First-principles data

Ti2TaAl5 in P4/mmm was studied in DFT-PBE, where its density of states N(E) averaged over approximately E_F ± 0.4 eV equals 0.504 states/eV per atom.
Within DFT-r2SCAN, a (110)-oriented Li2SiO3 surface in Cmc21 (4.7 Å film) is found to have an ionisation energy of 5.90 eV.
A sheet of 2H-WSSe in P63mc (1 layer) was studied in DFT (LDA), where its m_e* equals 0.66 m_0.
Within DFT-PBE, a neutral missing Sc atom in ScAlCS in Pmm2 (32-atom cell) is found to have a total magnetic moment per cell of 1 Bohr magnetons and a maximum atom-resolved spin moment of 0.260 Bohr magnetons.